Relaxed structures from a DFT study of these cases:
- an O vacancy with added N near the interface of monoclinic HfO2(001) on amorphous SiO2
- an O vacancy near the interface of monoclinic HfO2(001) on amorphous SiO2

They can include metastable forms and reference structures, such as a clean host or a free molecule. Learned potentials proposed many of the starting structures, and made any amorphous part.

A periodic cell (Hf50NO177Si39, charge -1), relaxed in HSE06:
267
Lattice="11.4649 0 0 0.1224 11.5557 0 0 0 26.6217" pbc="T T T"
O 10.459 1.816 0.088
O 0.488 4.04 0.059
O 1.073 6.659 0.122
O 2.944 8.516 0.136
O 3.395 11.241 0.062
O 6.002 3.909 0.193
O 7.948 8.897 0.153
O 2.743 2.244 0.489
O 0.648 9.248 0.499
O 7.431 0.234 0.639
O 9.576 5.314 0.609
Hf 5.665 11.35 0.642
N 5.854 6.568 0.848
Hf 3.889 6.714 0.911
Hf 10.022 9.037 0.963
Hf 7.445 4.73 1.126
Hf 0.747 2.217 1.215
Hf 9.038 0.929 1.431
Hf 4.615 3.113 1.364
Hf 0.122 5.595 1.587
Hf 2.412 10.037 1.551
O 3.56 4.886 1.743
Hf 6.883 7.975 1.737
O 1.187 0.297 1.776
O 8.193 2.817 1.774
O 5.735 9.635 1.808
O 10.644 7.375 2.015
O 5.434 1.45 2.353
O 10.094 10.769 2.378
O 0.905 3.757 2.536
O 7.832 6.18 2.63
O 3.311 8.322 2.597
O 10.797 1.77 2.731
O 8.668 8.707 2.735
O 6.196 4.112 2.768
O 3.839 10.965 2.779
O 1.612 6.262 2.875
O 3.499 2.844 3.236
O 8.129 0.65 3.299
O 10.397 5.162 3.307
O 1.237 9.724 3.259
Hf 0.212 0.003 3.622
Hf 7.128 2.404 3.621
O 5.933 7.64 3.572
Hf 2.61 4.639 3.681
Hf 9.511 6.983 3.726
Hf 4.825 9.351 3.738
Hf 3.97 1.053 4.024
Hf 1.776 7.922 4.132
Hf 8.673 10.356 4.065
Hf 10.859 3.378 4.15
Hf 6.325 5.728 4.183
O 1.927 0.787 4.415
O 6.653 10.114 4.397
O 8.845 3.095 4.495
O 4.308 5.443 4.464
O 11.243 7.589 4.595
O 5.858 1.365 5.018
O 10.546 10.573 5.034
O 1.305 3.658 5.108
O 8.233 5.958 5.191
O 3.648 8.268 5.179
O 11.148 1.483 5.331
O 4.379 10.738 5.345
O 6.594 3.818 5.352
O 2.066 6.096 5.439
O 8.953 8.416 5.383
O 3.59 2.053 5.904
O 1.37 9.001 5.925
O 8.287 11.313 5.919
O 10.503 4.374 5.991
O 5.959 6.598 6.08
Hf 1.589 1.754 6.266
Hf 8.483 4.086 6.333
Hf 10.859 8.642 6.334
Hf 6.291 10.992 6.26
Hf 3.934 6.376 6.37
Hf 9.907 0.441 6.694
Hf 5.318 2.766 6.687
Hf 3.109 9.674 6.739
Hf 0.775 5.081 6.786
Hf 7.712 7.368 6.792
O 2.138 11.466 7.047
O 8.962 2.248 7.121
O 4.353 4.539 7.127
O 6.706 9.146 7.08
O 11.313 6.872 7.246
O 6.212 1.069 7.642
O 10.879 10.305 7.643
O 1.652 3.37 7.718
O 8.579 5.669 7.803
O 4 7.978 7.776
O 0.102 1.31 7.946
O 4.789 10.542 7.926
O 7.018 3.648 7.974
O 2.455 5.933 8.05
O 9.358 8.212 8.044
O 8.828 0.101 8.515
O 4.29 2.445 8.53
O 2.011 9.319 8.514
O 11.167 4.728 8.638
O 6.673 7.059 8.691
Hf 7.911 1.89 8.879
Hf 5.669 8.826 8.921
Hf 1.089 11.13 8.864
Hf 3.326 4.217 8.959
Hf 10.236 6.527 9.067
Hf 4.707 0.612 9.267
Hf 9.383 9.857 9.345
Hf 0.165 2.908 9.365
Hf 7.108 5.223 9.425
Hf 2.494 7.568 9.445
O 2.711 0.271 9.664
O 7.397 9.553 9.72
O 9.638 2.459 9.86
O 5.099 4.913 9.851
O 0.533 7.121 9.928
O 6.59 0.854 10.24
O 11.257 10.145 10.2
O 2.025 3.188 10.307
O 8.962 5.395 10.417
O 4.426 7.751 10.392
O 0.469 1.003 10.547
O 7.337 3.305 10.518
O 5.143 10.238 10.506
O 2.836 5.606 10.636
O 9.699 7.916 10.746
O 4.322 1.63 11.062
O 2.111 8.844 11.113
O 8.973 10.96 11.136
O 11.257 3.875 11.259
Hf 2.329 1.216 11.515
O 6.717 6.131 11.524
Hf 9.22 3.638 11.574
Hf 4.714 5.936 11.612
Hf 7.067 10.459 11.591
Hf 0.121 8.254 11.712
Hf 6.134 2.207 11.775
Hf 10.76 11.536 11.825
Hf 3.855 9.472 11.889
Hf 1.56 4.596 12.023
O 3.027 11.149 12.345
Hf 8.422 7.034 12.378
O 7.533 8.762 12.374
O 5.015 3.861 12.48
O 1.467 6.875 12.572
O 11.019 9.843 12.713
O 9.638 1.648 12.794
O 2.546 2.894 12.845
O 7.201 0.676 12.868
O 7.617 3.074 13.029
O 4.006 7.72 13
O 9.355 4.938 13.093
O 5.46 10.506 13.079
O 0.685 0.648 13.16
O 10.493 7.066 13.188
O 3.297 5.394 13.266
Si 4.004 3.112 13.53
O 4.784 1.604 13.595
Si 8.247 1.706 13.63
Si 2.723 6.883 13.582
O 0.485 4.78 13.656
Si 10.593 5.572 13.939
Si 5.032 0.055 14.22
O 1.599 9.809 14.269
O 8.091 6.932 14.372
Si 0.816 11.265 14.463
O 3.91 3.521 15.047
O 2.309 7.394 15.065
O 10.784 10.999 15.077
O 3.921 11.06 15.065
O 8.194 1.679 15.255
O 6.134 0.242 15.376
O 10.41 5.345 15.541
Si 1.62 8.784 15.535
O 8.967 9.097 15.607
O 1.504 0.387 15.718
Si 8.245 7.638 15.789
O 11.543 8.628 15.97
Si 10.365 9.755 16.035
Si 6.893 1.374 16.221
Si 2.899 11.114 16.293
O 6 2.723 16.443
O 6.788 7.804 16.45
Si 4.609 3.57 16.485
O 2.47 9.583 16.671
O 4.78 5.141 16.793
O 9.059 6.866 16.992
Si 10.275 5.812 17.078
O 3.524 2.95 17.496
O 10.276 10.302 17.536
O 3.406 0.306 17.564
O 0.189 6.511 17.555
O 7.223 0.755 17.677
O 4.591 7.686 17.685
Si 6.104 8.286 17.811
O 6.352 9.871 17.876
Si 4.22 6.125 17.954
O 10.03 4.666 18.243
O 2.644 5.963 18.167
Si 3.08 1.677 18.366
O 1.51 1.702 18.706
Si 7.054 11.068 18.704
Si 1.214 6.354 18.783
Si 10.087 10.581 19.099
O 6.665 7.678 19.219
O 5.009 5.632 19.27
O 8.487 10.689 19.376
O 10.752 0.379 19.466
O 1.335 7.729 19.598
O 3.992 1.72 19.678
Si 10.715 4.376 19.718
O 0.646 5.198 19.758
O 5.962 11.378 19.848
Si 0.405 1.463 19.87
O 11.048 2.833 20.015
O 10.766 9.391 19.967
Si 6.152 6.416 20.089
O 7.394 5.447 20.373
O 1.842 10.123 20.449
Si 0.757 8.911 20.507
Si 4.839 0.778 20.669
O 9.789 4.835 20.964
O 1.212 0.99 21.211
O 5.859 1.708 21.486
O 5.448 6.806 21.502
O 3.829 11.535 21.539
Si 8.328 4.985 21.608
Si 2.226 11.224 21.59
O 5.225 4.178 21.986
O 0.63 8.441 22.052
O 7.742 3.563 22.183
Si 6.235 2.977 22.387
Si 5.013 5.675 22.578
O 8.288 6.139 22.761
O 1.765 10.579 23.018
O 3.514 5.793 23.095
Si 0.806 9.296 23.418
O 6.002 2.418 23.893
O 5.968 5.802 23.872
O 10.819 9.781 23.899
Si 7.371 6.543 24.059
O 10.127 0.665 24.297
O 7.135 8.105 24.319
O 11.247 2.95 24.411
O 1.64 4.738 24.374
O 3.45 1.362 24.543
O 8.314 10.344 24.466
Si 3.177 5.14 24.552
O 1.404 8.395 24.61
O 10.617 5.437 24.794
Si 9.841 10.714 24.768
Si 4.732 2.355 24.875
O 4.04 3.803 24.855
Si 0.284 4.339 25.085
Si 11.069 1.576 25.198
Si 7.308 9.388 25.316
O 8.086 5.911 25.376
O 1.089 1.02 25.675
O 3.5 6.161 25.705
O 5.962 10.184 25.666
Si 9.637 6.174 25.843
Si 2.726 1.024 25.963
O 10.044 7.7 26.008
Si 1.449 8.126 26.208
O 5.092 1.68 26.322
O 10.032 10.714 26.367

A periodic cell (Hf50O178Si39), relaxed in r2SCAN:
267
Lattice="11.4649 0 0 0.1224 11.5557 0 0 0 26.6217" pbc="T T T"
O 7.966 8.702 0.042
O 10.537 1.833 0.141
O 0.654 4.088 0.058
O 2.635 8.695 0.085
O 3.506 11.367 0.142
O 1.099 6.784 0.308
O 9.806 5.412 0.359
O 7.029 5.713 0.46
O 2.836 2.313 0.623
O 5.069 7.446 0.615
O 7.356 0.217 0.697
O 0.458 9.406 0.65
Hf 5.635 11.164 0.871
Hf 3.302 6.84 0.954
Hf 9.887 9.044 1.06
Hf 0.791 2.235 1.265
Hf 9.053 0.787 1.391
Hf 6.765 7.556 1.448
Hf 8.208 4.664 1.484
Hf 4.619 3.194 1.629
Hf 0.122 5.574 1.604
Hf 2.341 10.087 1.554
O 1.196 0.333 1.806
O 8.248 2.649 1.771
O 3.625 4.95 1.836
O 5.999 9.562 1.922
O 10.554 7.335 2.046
O 10.075 10.681 2.423
O 5.4 1.403 2.454
O 0.871 3.786 2.589
O 3.186 8.366 2.58
O 6.261 4.009 2.736
O 8.546 8.631 2.748
O 3.956 10.885 2.716
O 10.789 1.74 2.751
O 7.807 6.143 2.78
O 1.633 6.265 2.865
O 10.11 4.984 3.041
O 8.099 0.538 3.303
O 3.443 2.803 3.303
O 5.742 7.376 3.325
O 1.208 9.746 3.311
Hf 7.104 2.266 3.662
Hf 4.886 9.218 3.676
Hf 0.291 11.549 3.675
Hf 2.571 4.627 3.768
Hf 9.447 7.006 3.776
Hf 3.96 0.954 4.072
Hf 8.62 10.267 4.099
Hf 10.813 3.321 4.165
Hf 6.289 5.633 4.243
Hf 1.751 7.947 4.156
O 1.915 0.726 4.433
O 8.812 3.023 4.507
O 6.633 9.923 4.503
O 4.295 5.287 4.557
O 11.227 7.493 4.611
O 5.848 1.277 5.059
O 1.268 3.608 5.129
O 10.514 10.527 5.057
O 8.208 5.91 5.243
O 3.636 8.197 5.16
O 11.116 1.455 5.34
O 4.353 10.676 5.325
O 6.574 3.745 5.383
O 2.04 6.046 5.443
O 8.938 8.372 5.402
O 3.574 1.998 5.93
O 10.464 4.403 5.932
O 1.346 8.961 5.941
O 8.245 11.271 5.937
O 5.922 6.621 6.048
Hf 1.57 1.703 6.302
Hf 6.25 10.919 6.308
Hf 8.453 4.036 6.37
Hf 3.899 6.326 6.408
Hf 10.839 8.591 6.371
Hf 9.871 0.382 6.719
Hf 5.295 2.71 6.735
Hf 3.104 9.624 6.745
Hf 0.745 5.034 6.813
Hf 7.687 7.314 6.839
O 8.964 2.214 7.143
O 6.705 9.099 7.135
O 2.128 11.415 7.055
O 4.369 4.51 7.177
O 11.308 6.835 7.272
O 6.192 1.015 7.677
O 1.633 3.324 7.726
O 10.859 10.249 7.66
O 8.559 5.612 7.835
O 3.986 7.933 7.784
O 4.758 10.493 7.939
O 0.085 1.259 7.955
O 6.995 3.595 8.005
O 2.428 5.888 8.062
O 9.335 8.162 8.052
O 8.806 0.056 8.531
O 1.988 9.268 8.515
O 4.256 2.399 8.555
O 11.124 4.671 8.632
O 6.636 7 8.704
Hf 7.897 1.847 8.918
Hf 1.078 11.084 8.888
Hf 3.311 4.182 8.998
Hf 5.649 8.784 8.962
Hf 10.216 6.49 9.1
Hf 4.691 0.571 9.302
Hf 0.146 2.86 9.387
Hf 9.366 9.804 9.376
Hf 7.085 5.174 9.47
Hf 2.48 7.535 9.472
O 2.693 0.221 9.684
O 7.376 9.512 9.741
O 9.621 2.411 9.886
O 5.077 4.855 9.887
O 0.519 7.066 9.949
O 11.249 10.101 10.219
O 6.579 0.816 10.271
O 2.009 3.147 10.317
O 4.413 7.708 10.409
O 8.95 5.372 10.455
O 5.121 10.21 10.528
O 0.445 0.966 10.553
O 7.323 3.268 10.553
O 2.815 5.578 10.659
O 9.675 7.911 10.726
O 4.304 1.597 11.085
O 2.101 8.828 11.119
O 8.955 10.935 11.15
O 11.242 3.839 11.274
Hf 2.299 1.185 11.543
O 6.691 6.085 11.527
Hf 9.207 3.597 11.618
Hf 7.048 10.436 11.62
Hf 4.688 5.895 11.656
Hf 0.104 8.24 11.721
Hf 6.117 2.17 11.814
Hf 10.738 11.516 11.847
Hf 3.844 9.446 11.92
Hf 1.545 4.564 12.047
Hf 8.396 6.995 12.366
O 7.512 8.728 12.368
O 3.024 11.127 12.374
O 4.992 3.828 12.516
O 1.45 6.878 12.601
O 10.992 9.819 12.73
O 9.626 1.633 12.819
O 7.199 0.645 12.9
O 2.524 2.865 12.859
O 4.003 7.692 13.02
O 0.692 0.652 13.146
O 7.593 3.05 13.067
O 9.349 4.9 13.122
O 10.462 7.05 13.149
O 5.455 10.48 13.108
O 3.269 5.377 13.297
O 4.761 1.563 13.625
Si 3.979 3.067 13.565
Si 2.706 6.874 13.615
Si 8.236 1.685 13.671
O 0.471 4.764 13.668
Si 10.586 5.578 13.937
Si 5.026 0.017 14.266
O 8.025 6.894 14.336
O 1.603 9.829 14.274
Si 0.839 11.297 14.475
O 3.845 3.478 15.077
O 2.302 7.41 15.092
O 3.931 10.983 15.11
O 10.795 11.04 15.065
O 8.19 1.667 15.295
O 6.127 0.242 15.415
O 8.953 9.102 15.45
O 10.429 5.456 15.537
Si 1.595 8.802 15.545
O 1.541 0.435 15.708
Si 8.176 7.682 15.717
O 11.501 8.632 15.913
Si 10.324 9.762 15.963
Si 6.871 1.393 16.257
O 6.721 7.965 16.337
Si 2.898 11.126 16.329
O 5.986 2.757 16.428
Si 4.588 3.598 16.495
O 4.743 5.187 16.739
O 2.39 9.617 16.716
O 8.938 6.905 16.95
Si 10.199 5.903 17.066
O 10.145 10.272 17.469
O 3.431 0.341 17.577
O 3.538 3 17.556
O 11.495 6.681 17.642
O 4.526 7.752 17.576
O 7.172 0.804 17.731
Si 6.036 8.357 17.732
Si 4.126 6.199 17.857
O 6.253 9.941 17.902
O 2.535 6.065 17.985
O 9.996 4.667 18.133
Si 3.08 1.707 18.392
O 1.497 1.708 18.675
Si 6.997 11.104 18.749
Si 1.159 6.393 18.753
Si 10.032 10.559 19.041
O 6.617 7.672 19.094
O 4.83 5.725 19.23
O 10.738 0.344 19.377
O 8.442 10.686 19.379
Si 10.697 4.361 19.593
O 0.663 5.127 19.63
O 3.958 1.749 19.73
O 1.338 7.684 19.692
Si 0.356 1.457 19.802
O 10.965 2.812 19.92
O 10.737 9.36 19.879
O 5.944 11.431 19.93
Si 6.083 6.42 19.97
O 7.291 5.368 20.131
Si 0.704 8.913 20.503
O 1.795 10.126 20.463
Si 4.795 0.82 20.746
O 9.764 4.894 20.798
O 1.136 1.013 21.174
Si 8.28 5.055 21.375
O 5.507 6.84 21.431
O 3.632 0.016 21.588
O 5.781 1.751 21.611
Si 2.149 11.256 21.587
O 5.215 4.241 22.038
O 7.75 3.663 22.069
O 0.485 8.511 22.061
Si 6.269 3.061 22.406
O 8.245 6.353 22.367
Si 5.095 5.771 22.579
O 1.628 10.658 23.025
O 3.607 5.993 23.127
Si 0.656 9.38 23.415
O 6.149 5.911 23.804
Si 7.519 6.75 23.778
O 10.663 9.845 23.93
O 6.224 2.584 23.965
O 7.125 8.278 24.124
O 1.871 4.418 24.273
O 10.168 0.724 24.38
O 11.189 3.042 24.466
Si 3.247 5.226 24.513
O 1.228 8.485 24.623
O 8.207 10.513 24.561
O 11.084 5.649 24.72
O 3.818 1.566 24.823
O 4.358 4.113 24.844
Si 9.752 10.812 24.835
O 8.549 6.265 24.9
Si 5.023 2.682 25.032
Si 0.49 4.344 25.054
Si 11.133 1.65 25.236
Si 7.25 9.409 25.292
Si 9.951 6.359 25.62
O 1.224 1.176 25.662
O 3.219 6.194 25.737
O 5.91 10.127 25.798
Si 2.853 1.163 26.049
O 10.464 7.853 25.994
Si 1.063 8.272 26.226
O 9.889 10.79 26.459
O 5.502 2.498 26.563
